First-principles data

Formula & Symmetry & Functional & Result \\
\hline
RbMgSb & P4/nmm, no. 129 & PET-OMAD-S (machine-learned potential) & elastic constant C$_{44}$ 9.80 GPa; Poisson's ratio (Hill) 0.246; longitudinal wave velocity of the polycrystalline aggregate 3.146 km s⁻¹; transverse elastic wave velocity in the polycrystal 1.826 km s⁻¹; elastic Debye temperature θ$_D$ 188.0 K \\
Ti$_2$Co$_3$Al$_3$ & P4mm, no. 99 & MACE-MPA-0 (machine-learned potential) & lowest optical-branch frequency at the BZ center (negative for an imaginary mode) 143.3 cm⁻¹ \\